Calculations on interstitial O in an amorphous HfO2 stack with W(110) electrodes on both sides and 6.2 extra O per nm² (1.4 Å from the electrode's outer plane at interface 2, 8.8×10¹³ per cm²) with r²SCAN (remark: one site in one model; not checked against measurements) yield an E_f at the electrode's E_F (O2 molecule reference) of -4.33 eV.

With r²SCAN, we obtain for an nitrogen vacancy in a stack of a-ZrO2 between two TiN(001) electrodes (4.2 Å inside the electrode from interface 1, at a site bonded to 6 Ti, 8.6×10¹³ per cm²) (remark: one site in one model; not checked against measurements) an E_f at the electrode's E_F (N2 molecule reference) of 2.84 eV.

Calculations on an N vacancy in a stack of monoclinic HfO2(010) between TiN(001) electrodes with 3.7 more O per nm² (in the electrode's outer plane at interface 1, at a site bonded to 5 Ti, 9.4×10¹³ per cm²) with LAK (remark: one site in one model; not checked against measurements) yield an E_f at the electrode's E_F (N2 molecule reference) of 2.69 eV.

Calculations on O interstitial in a Pt(111)/monoclinic HfO2(010)/Pt(111) stack (1.9 Å from the electrode's outer plane at interface 1, 9.4×10¹³ per cm²) with GGA-PBEsol (remark: one site in one model; not checked against measurements) yield an E_f at the electrode's E_F (O2 molecule reference) of -2.52 eV.

Calculations on interstitial O in a stack of orthorhombic Hf0.5Zr0.5O2 between TiN(111) electrodes (6.7 Å from the electrode's outer plane at interface 1, in the orthorhombic Hf0.5Zr0.5O2, 6.3×10¹³ per cm²) with r²SCAN (remark: one site in one model; the defect moves or rebonds away from this site; includes a wider rearrangement of the stack; far spins add noise; only one void was searched; not checked against measurements) yield an E_f at the electrode's E_F (O2 molecule reference) of -5.48 eV.

With HSE, we obtain for H substituting for O in a stack of monoclinic HfO2(010) sandwiched between Mo(110) electrodes with 5.6 extra O atoms/nm² (1.8 Å from the electrode's outer plane at interface 1, at a site bonded to 2 Hf + 1 Mo, 9.4×10¹³ per cm²) (remark: one site in one model; not checked against measurements) a defect formation energy at the electrode Fermi level, referenced to H2 and O2 molecules of 3.88 eV.

With r²SCAN, we obtain for substitutional Al on the Ru site in the Ru(0001)/amorphous SiO2/Ru(0001) stack with 1.1 extra O atoms per nm² (in the electrode's outer plane at interface 1, at a site bonded to 1 O + 9 Ru, 10.5×10¹³ per cm²) (remark: one site in one model; not checked against measurements) a formation energy at the electrode's Fermi level, against fcc Al and hcp Ru of -1.70 eV.

With r²SCAN, we obtain for Cl on O's site in a stack of amorphous Al2O3 between Mo(110) electrodes with 6.2 more O per nm² (1.5 Å from the electrode's outer plane at interface 1, at a site bonded to 1 Al + 3 Mo, 8.9×10¹³ per cm²) (remark: one site in one model; includes a wider rearrangement of the stack; not checked against measurements) a defect formation energy at the electrode Fermi level, referenced to Cl2 and O2 molecules of 3.11 eV.